formula  symmetry  system  functional  result
alpha-Al<sub>2</sub>O<sub>3</sub>  R-3c, No. 167  H<sub>i</sub>–Hf<sub>Al</sub> pair, defect charge 0, C3 point symmetry  HSE06 at r²SCAN's lattice  bond length H-Hf (at the defect) 1.723 Å
monoclinic HfO<sub>2</sub>  P2<sub>1</sub>/c, No. 14  H<sub>i</sub>–V<sub>O</sub> pair, defect charge -2, O site with CN = 4, C1 point symmetry  RPBE at r²SCAN's lattice  bond length H-Hf (the shortest at the defect) 1.961 Å
HfZrO4  Pc  Y on Zr's site next to interstitial H, polar orthorhombic phase, Hf and Zr in alternate (001) planes, charge -2, C1 symmetry  HSE06 at r²SCAN's lattice  bond length H-Hf (at the defect, 96-site cell, one k-point) 2.014 Å
HfSiO4  I41/amd  vacancy of O next to interstitial H, charge -1, C1 symmetry  RPBE at r²SCAN's lattice  bond length H-Hf (the shortest at the defect) 1.934 Å